DFT results

Q: What does transition-state theory on optB88-vdW//r2SCAN+rVV10 give for the reaction [C6H6N]* + MoO2Cl2 → Cl* + [C6H6N]MoO2Cl at a full inhibitor layer of aniline (bound by aniline + OH* → C6H6N* + H2O; 3.4 per nm²), less one molecule per cell, on a-SiO<sub>2</sub> (4.1 OH/nm²) (1.45 nm² periodic slab, gas held at 10 Pa) (remark: not checked against measurements; one patch of a glass that a learned potential made; the slab has a lower form; with estimated vibrations)?
A: The decadic logarithm of the rate coefficient in s⁻¹ for reaction out of the adsorbed state at 400 °C is 1.4.

Task: estimate the transition-state theory on ωB97M-V//r2SCAN+rVV10 result for the reaction [C4H12NSi]* + Ru(tmm)(CO)3 → [C4H12NSi]Ru(tmm)(CO)2* + CO (Ru(tmm)(CO)3 = tricarbonyl(trimethylenemethane)ruthenium) at a full inhibitor layer of bis(dimethylamino)dimethylsilane (bound by SiMe2(NMe2)2 + H* → SiC4H12N* + C2H7N; 2.0 per nm²), less one molecule per cell, on β-Si3N4(0001) with 6.0 OH and 6.0 NH per nm² (1.50 nm² cell, gas at 10 Pa) (remark: not checked against measurements; an unconfirmed saddle; the slab has a lower form; with estimated vibrations).
Answer: decadic logarithm of the rate coefficient in s⁻¹ for reaction out of the adsorbed state at 250 °C -10.2